formula; experimental value; functional; enthalpy of formation [eV atom⁻¹]
rock-salt LaP; formation enthalpy -72.2 kcal/mol, or -1.57 eV/atom (NaCl type); r²SCAN0; -1.97